With PBEsol, we obtain for tetragonal ZnCdGeSe4 (I-4, tetragonal) (+2.4% uniaxial deformation along [100]) a strain energy per atom of 1.354 meV/atom and a uniaxial normal stress (compression negative) of 0.756 GPa.